At the r²SCAN on r²SCAN+rVV10 geometries level, intact adsorbed HNMe2 on fluorinated monoclinic HfO2(001) surface with 7.6 bridging F atoms per nm² (surface concentration Γ = 0.95 nm⁻²) (remark: one of several forms of this termination; the surface is metastable, as it has a lower form) shows a shift of the vacuum level by the adsorbate (relative to the adsorbate-free surface) of -0.87 eV.
According to r²SCAN on r²SCAN+rVV10 geometries, intact adsorbed Zr(OiPr)4 on α-cristobalite SiO2(101) surface with 4.9 single silanol groups per nm² (surface concentration Γ = 0.61 nm⁻²) (remark: at best metastable, as a reacted form is lower) has a shift of the vacuum level by the adsorbate (relative to the adsorbate-free surface) of -0.35 eV.